Simulation summary

With HSE06, we obtain for Hf$_{2}$NiTa (P4/mmm) a calculated VBM–CBM gap of 0.0 eV. With HSE06, we obtain for beta-magnesium silicide (biaxially strained by -1.5% in the (110) plane) a calculated VBM–CBM gap of 0.4 eV. Measurements on unstrained Mg2Si (cubic, Fm-3m) find a band gap of 0.77 eV. Calculations on Ba$_{3}$Ga$_{2}$O$_{6}$ (I4/mmm) with SCAN+rVV10 yield a calculated VBM–CBM gap of 1.3 eV. With LDA, we obtain for half-Heusler titanium cobalt antimonide (biaxially strained by +2.4% in the (001) plane) a calculated VBM–CBM gap of 1.0 eV. Calculations on InSb$_{2}$Ti$_{6}$ (P$\bar{6}$2m) with BLYP yield a calculated VBM–CBM gap of 0.0 eV. With HSE06, we obtain for K$_{4}$O$_{6}$SSe (P3m1) (biaxially strained by -3% in the (0001) plane) a calculated VBM–CBM gap of 5.8 eV. With SG4, we obtain for TiMoC (R-3m) a calculated VBM–CBM gap of 0.0 eV. Calculations on AgGeInO$_{4}$ (I$\bar{4}$) with PBEsol+U yield a calculated VBM–CBM gap of 0.4 eV.